First-principles data

[vdW-DF] CoIrCu4In6 in C2/m (remark: doubtful: it includes the strain energy of another functional's geometry): energy of mixing from CoCu2In3 and IrCu2In3 in the P-3m1 structure = 0.218 meV/atom